* (101)-oriented α-cristobalite SiO<sub>2</sub> with a single-silanol surface concentration of 4.9 × 10¹⁴ cm⁻², adsorbed product of the step O-Hf(NEtMe)3* + HCOOH → O-Hf(NEtMe)2(O2CH)* + HNEtMe (earlier: Hf(NEtMe)4 binds at O-H and loses NEtMe as HNEtMe), adsorbate coverage of 0.61 per nm²: r²SCAN on r²SCAN+rVV10 geometries (remark: the product may have lower forms) adsorption-induced vacuum level shift ΔE<sub>vac</sub> (relative to the surface without adsorbate) -0.60 eV
* Si0.5Ge0.5(100)-(2×1), with one Cl on each dimer atom, reacted AlEt3 (split into C4H10AlCl (with Cl from the slab, with no bond to the surface) and C2H5 (on Si)), coverage 0.82 per nm²: r²SCAN on r²SCAN+rVV10 geometries (remark: one random arrangement of the alloy; other products may be lower) adsorption-induced vacuum level shift ΔE<sub>vac</sub> (relative to the surface without adsorbate) 0.08 eV
* chlorinated rutile TiO2(110), with 2.6 terminal Cl and 2.6 bridging Cl per nm², reacted F2 (split into 2 × F (on Ti)), adsorbate coverage of 0.87 per nm²: r²SCAN on r²SCAN+rVV10 geometries (remark: other products may be lower) adsorption-induced vacuum level shift ΔE<sub>vac</sub> (relative to the surface without adsorbate) -0.10 eV
* (2×1)-reconstructed Si(100) surface with each dimer atom capped by one Cl, reacted HCHO (inserted into a surface Si-Si bond), adsorbate coverage of 0.85 per nm²: r²SCAN on r²SCAN+rVV10 geometries (remark: other products may be lower) adsorption-induced vacuum level shift ΔE<sub>vac</sub> (relative to the surface without adsorbate) -0.22 eV
* aminated m-HfO<sub>2</sub>(001) with 3.8 bridging NH<sub>2</sub>/nm² and 3.8 bridging OH/nm², intact adsorbed H2O, adsorbate coverage of 0.95 per nm²: r²SCAN on r²SCAN+rVV10 geometries (remark: the surface is metastable, as it has a lower form; at best metastable, as a reacted form is lower) adsorption-induced vacuum level shift ΔE<sub>vac</sub> (relative to the surface without adsorbate) -0.41 eV
* AlN(0001), with OH on three in four of the top Al atoms and H2O on the rest, reacted HCl (split into Cl (with no bond to the surface) and H (on O)), coverage 1.00 per nm²: r²SCAN on r²SCAN+rVV10 geometries (remark: the slab has an unscreened polarization field; the surface is metastable, as it has a lower form; other products may be lower) adsorption-induced vacuum level shift ΔE<sub>vac</sub> (relative to the surface without adsorbate) 0.96 eV
* (1-102) face of alpha-phase Al<sub>2</sub>O<sub>3</sub>, hydroxylated to 4.1 terminally bound and 4.1 bridge-bonded OH per nm², reacted H2S (split into SH (on Al) and H (on O)), adsorbate coverage of 0.82 per nm²: r²SCAN on r²SCAN+rVV10 geometries (remark: other products may be lower) adsorption-induced vacuum level shift ΔE<sub>vac</sub> (relative to the surface without adsorbate) 0.30 eV
* hydroxylated monoclinic ZrO2(001), with 7.5 bridging OH per nm², adsorbed product of the step O-H* + AlMe2Cl → O-AlMeCl* + CH4, coverage 0.93 per nm²: r²SCAN on r²SCAN+rVV10 geometries (remark: the product may have lower forms) adsorption-induced vacuum level shift ΔE<sub>vac</sub> (relative to the surface without adsorbate) 0.44 eV